With r2SCAN, we obtain for orthorhombic VTi2O6 (space group Pnnm) a computed band gap of 0.38 eV. Calculations on a film, in (101) orientation, of ZnCaBa4 (about 8 Å thick, orientation given in the ordered crystal's axes, with strontium in place of the outermost barium) with PBEsol+D3(BJ) yield a computed band gap of 0.00 eV.